Compound	Space group	Method	Electron effective mass for density of states calculations [m_e]	Nc at 300 K [cm^-3]	Energy distance from the lowest conduction band to the next [eV]	Hole effective mass [m_e]	Valence-band density-of-states effective mass [m_e]	NV (300 K) [cm^-3]
As2Ba2O8Sr	R-3m, rhombohedral	r²SCAN	0.43	7.2e+18	0.75	3.6	6.2	3.9e+20